LuBa2Cu3O6 (P4/mmm), (101) surface plane, 7.2 Å thick layer; r2SCAN; surface energy 1.00 J/m2
ordered Sr0.5Ca0.5TiO3 (I-42m), (100) surface plane, 8.2 Å thick layer; MACE-MPA-0 (machine-learned potential); surface energy 0.93 J/m2
Si2CGe (Pmn21), (100) surface plane, 8.5 Å thick layer; PBEsol; surface energy 1.21 J/m2
Fe2Co (Cmme), (110) surface plane, 4.6 Å thick layer; PET-OMat-S (machine-learned potential); surface energy 2.57 J/m2
ordered Ba0.5Ca0.5Ga2P2 (P-3m1), (11-20) surface plane, 7.9 Å thick layer; r2SCAN (remark: doubtful: it includes the strain energy of another functional's geometry); surface energy 0.79 J/m2
TiMg (Pm-3m), (110) surface, 7.1 Å film; r2SCAN; surface energy 1.57 J/m2
Ga2GeSiO7 (Cm), (010) surface plane, 4.1 Å thick layer; PET-OMAD-S (machine-learned potential); surface energy 1.70 J/m2
CsCl-type MgPd (Pm-3m), (110) surface plane, 6.8 Å thick layer; PBEsol; surface energy 1.37 J/m2